Calculated properties

Bi2Cu2Ba (P4/nmm, tetragonal) | r²SCAN (remark: without LO-TO splitting) | highest optical phonon frequency at Γ 149 cm^-1
CdBe4Te5 (I-4m2, tetragonal) | PET-OMat-S (machine-learned potential) (remark: without LO-TO splitting) | highest optical phonon frequency at Γ 506 cm^-1
OsAgO4 (I-4) | r²SCAN (remark: doubtful: it relaxed to a cell whose proportions differ from the given one's by over 8%; without LO-TO splitting) | highest optical phonon frequency at Γ 899 cm^-1
Mg2Be2STe3 (P-4m2, tetragonal) | PBEsol (remark: without LO-TO splitting) | highest optical phonon frequency at Γ 479 cm^-1
Cs2Rb2NaAg3S4 (Fmm2) | PET-OMat-S (machine-learned potential) (remark: without LO-TO splitting) | highest optical phonon frequency at Γ 217 cm^-1
Rb2ZnMgF6 (Fm-3m, cubic) | vdW-DF3-opt1 (remark: without LO-TO splitting) | highest optical phonon frequency at Γ 484 cm^-1
GaNiTa (F-43m, cubic), +2% biaxial strain in the (001) plane, other dimensions held | optB88-vdW (remark: without LO-TO splitting) | highest optical phonon frequency at Γ 246 cm^-1
Ca2PF (Pmmn, orthorhombic), +2% biaxial strain in the (001) plane | PBEsol (remark: without LO-TO splitting) | highest optical phonon frequency at Γ 325 cm^-1